Calculated properties

| Compound | Space group | Case | Method | Semilocal ionization energy [eV] | EA (semi-local DFT) [eV] |
|---|---|---|---|---|---|
| Ag₃FeV₂O₈ (001) surface | C2/c | against: water | r²SCAN+U | 5.83 | 4.04 |
| Be2SeS | P-4m2 | (112) surface | DFT-r2SCAN | 6.34 | 3.37 |
| Mg2Si | Fm-3m | (111) surface | DFT-r2SCAN | 3.24 | 2.80 |